First-principles data

TM gives 3R-silver gallate a theoretical max. energy gap near E$_F$ of 0.734 eV and a theoretical energy gap between occupied and unoccupied states of 0.734 eV. In experiments on it, the band gap is 2.4 eV (α).
GW (G0W0@PBEsol) gives Sr$_2$HfSnO$_6$ [No. 14] a theoretical max. energy gap near E$_F$ of 5.843 eV and a theoretical energy gap between occupied and unoccupied states of 5.843 eV.
r2SCAN+SOC gives the neutral Cu vacancy (V$_{\mathrm{Cu}}$) in Cu$_2$MoSe$_4$ [No. 121] (supercell size: 35 atoms) a theoretical max. energy gap near E$_F$ of 0.968 eV and a theoretical energy gap between occupied and unoccupied states of 0.000 eV.
DFT-r2SCAN gives Na-site K (K$_{\mathrm{Na}}$) in NaVO$_2$F$_2$ [No. 4] (1 out of 4) a theoretical max. energy gap near E$_F$ of 2.716 eV and a theoretical energy gap between occupied and unoccupied states of 2.716 eV.
HISS gives the neutral Xe interstitial (Xe$_{\mathrm{i}}$) in Y$_2$NiF$_8$ [No. 12] (supercell size: 33 atoms) a theoretical max. energy gap near E$_F$ of 6.434 eV, a theoretical energy gap between occupied and unoccupied states of 6.434 eV, a M$_{tot}$ per cell of 6 μ_B and a highest spin moment of any atom of 1.807 μ_B.
r2SCAN+D3(BJ) gives the neutral Te vacancy (V$_{\mathrm{Te}}$) (5-fold site) in β-tellurium(I) iodide [No. 12] (supercell size: 24 atoms) a theoretical max. energy gap near E$_F$ of 0.631 eV. Experiment gives undoped TeI (β, C2/m) a band gap of 0.78 eV (single crystal, thermal gap from conductivity, electrical conductivity vs temperature).
DD-r2SCANH gives a neutral S-on-Te antisite (site 3 of 3) in Cd5ZnS3Te3 [Cm] (36-atom cell) a theoretical max. energy gap near E$_F$ of 1.905 eV and a theoretical energy gap between occupied and unoccupied states of 1.905 eV.
DFT-HSE06 gives S-site P (P$_{\mathrm{S}}$) (site 3 of 5) in Mg$_3$Cd$_3$S$_5$Te [No. 8] (1 out of 15) (remark: doubtful) a theoretical max. energy gap near E$_F$ of 1.760 eV, a M$_{tot}$ per cell of 0.000 μ_B and a highest spin moment of any atom of 0.137 μ_B.
HSE12 predicts that double perovskite Sr$_2$CoNbO$_6$ [No. 225] has a theoretical max. energy gap near E$_F$ of 4.245 eV and a theoretical energy gap between occupied and unoccupied states of 4.245 eV.
B3LYP gives the neutral N vacancy (V$_{\mathrm{N}}$) (site 2 of 2) in MoNCl$_3$ (molybdenum(VI) nitride trichloride) [No. 2] (supercell size: 40 atoms) a theoretical max. energy gap near E$_F$ of 1.065 eV, a theoretical energy gap between occupied and unoccupied states of 0.789 eV and a M$_{tot}$ per cell of 3 μ_B.
CAM-B3LYP gives the neutral S vacancy (V$_{\mathrm{S}}$) in CaAl$_2$S$_2$Se$_2$ [No. 66] (supercell size: 56 atoms) a theoretical max. energy gap near E$_F$ of 5.867 eV and a theoretical energy gap between occupied and unoccupied states of 5.867 eV.
HSE06@PBE predicts that ordered MoSe$_{0.75}$Te$_{1.25}$ [No. 6] has a theoretical max. energy gap near E$_F$ of 1.190 eV and a theoretical energy gap between occupied and unoccupied states of 1.190 eV.